DFT results

## InGa₂P₂As (#156)
GW (G0W0@PBE) results
computed band gap: 1.13 eV

## rock-salt LaSe (Fm-3m)
rSCAN results
computed band gap: 0.00 eV
experimental value: band gap 0 eV (NaCl type, a metal, no gap)

## zinc-blende aluminum monophosphide, at 1.5 GPa
GW (G0W0@PBEsol) results
computed band gap: 2.25 eV
experimental value: AlP (adamantine, F-43m) at ambient pressure: band gap 2.41 eV (300 K)

## Sc₂AlN₃ (#164)
HSE06 hybrid DFT results
computed band gap: 1.44 eV

## TiMoCu₂ (#47)
revPBE results
computed band gap: 0.00 eV

## L12 Ni3Ge (Pm-3m), +1.6% uniaxial strain along [111]
DFT-LDA results
computed band gap: 0.00 eV

## AuGa2 (Fm-3m)
PW91 results
computed band gap: 0.00 eV
experimental value: band gap 0 eV (CaF2 type, a metal, no gap)

## RuTi2C2N (P-3m1)
GGA-PBE results
computed band gap: 0.00 eV

## zinc-blende ZnS (F-43m), -3% biaxial strain in the (001) plane
GW (G0W0@PBE) results
computed band gap: 3.40 eV
experimental value: unstrained ZnS (zincblende, F-43m): band gap 3.54 eV (300 K, direct)

## AlB2-type zirconium boride, +1% biaxial strain in the (10-10) plane
GGA-PBEsol results
computed band gap: 0.00 eV

## GaBP₂ (#156), at 6 GPa
WC results
remark: doubtful: the gap is so narrow that the bands may be crossed or inverted
computed band gap: 0.08 eV

## elpasolite Cs2NaYF6 (Fm-3m)
GGA-PBE results
computed band gap: 7.25 eV